Simulation summary

When the reaction [C4H10O3Si]H* + HfCl4 → [C4H10O3Si]HfCl3* + HCl at a full inhibitor layer of butyltrihydroxysilane (bound by Si(nBu)(OH)3 + OH* → SiC4H11O3* + H2O; 4.2 per nm²), less one molecule per cell, on a-HfO2 (6.7 OH/nm²) (1.19 nm² cell, gas at 10 Pa) is calculated with transition-state theory on ωB97M-V//r²SCAN+rVV10 (remark: not checked against measurements; an unconfirmed saddle; one patch of a glass that a learned potential made; the reference layer relaxed to a lower form; with estimated vibrations), the log10 of the rate constant of the reaction from the adsorbed state in s⁻¹ (250 °C) is -1.1.
We ran transition-state theory on optB88-vdW//r²SCAN+rVV10 on the reaction 2 PC4H10O3* → PC4H10O2* + PC4H9O3* + HO* at a full inhibitor layer of butylphosphonic acid (bound by BuPO3H2 → PC4H10O3* + ½ H2; 5.6 per nm²) on clean TiN(100) surface (1.78 nm² cell) (remark: r2SCAN+rVV10 missed its lab check on layers' densities and losses; with estimated vibrations) and found that its Arrhenius activation energy of the forward reaction (250 °C) is 2.60 eV, its log10 of the rate constant of the forward reaction in s⁻¹ (250 °C) is -11.7 and its log10 of the forward rate per site in s⁻¹, ignoring the reverse reaction (250 °C) is -11.7.
When the reaction Mo(CO)5* + H2 → Mo(CO)5(H2) (which leaves the surface) on methylated amorphous SiO2 (a model of SiOCH), with 2.8 Si-CH3 and 1.4 OH per nm², carrying the product of Mo(CO)6 → Mo(CO)5* + CO (1.45 nm² cell, gas at 10 Pa) is calculated with transition-state theory on HSE06-D3(BJ)//r²SCAN+rVV10 (remark: not checked against measurements; one patch of a glass that a learned potential made; the slab may have a lower form), the log10 of the net rate per site in s⁻¹, ignoring competing reactions (150 °C) is -0.9, the log10 of the net rate per site in s⁻¹, ignoring competing reactions (250 °C) is 0.1, the log10 of the net rate per site in s⁻¹, ignoring competing reactions (350 °C) is 0.8 and the log10 of the net rate per site in s⁻¹, ignoring competing reactions (450 °C) is 1.3.